Simulation summary

Formula & System & Method & Magnetic moment within the SiH's atomic spheres (at 86.1 fs) [μB] & Magnetic moment within the SiH's atomic spheres (at 107.34 fs) [μB] & Magnetic moment within the SiH's atomic spheres (at 138.43 fs) [μB] \\
\hline
H/Si$_{0.5}$Ge$_{0.5}$(100)-(2×1) at a coverage of 1 H per dimer atom & recoil ejection of SiH from the surface, T = 0 K, supercell area 1.22 nm², one trajectory following a 8.318 eV outward normal recoil of the whole SiH species, with its Si atom 1.47 Å deeper than the topmost atom and 3 Si–Ge bonds to the surface & r2SCAN molecular dynamics & 0.15 & 0.12 & 0.26 \\